{"formula": "Au2InSb", "sg": "P21/m, no. 11", "xc": "DFT (PBE)", "mean distance from the Au site to its 7 nearest neighbours [Å]": 2.920}